Calculated properties

CdHgS2 (space group R3m) / DD-r2SCANH / computed band gap 1.14 eV
HfGeAs (space group P4/nmm) / MS0 / computed band gap 0.00 eV
VPdPt2 (space group P4/mmm) / SCAN / computed band gap 0.00 eV
Ru2Ga3 (space group I4/mmm) / optB88-vdW / computed band gap 0.00 eV
MgAg2SiS4 (space group I-4) / DD-RSH-CAM / computed band gap 3.47 eV
CdZn3Se3Te (space group Pmm2), +1.2% uniaxial strain parallel to [010] / r²SCAN / computed band gap 1.32 eV
thallous fluoride (space group P4/nmm), at a pressure of 2 GPa / DD-PBE0+SOC / computed band gap 3.62 eV
BaMgO2 (space group P3121) / HSE06 / computed band gap 4.76 eV